Sn2Mn2Ge in Cmce, orthorhombic
functional: DFT-PBE
largest on-site spin moment: 2.820 μ_B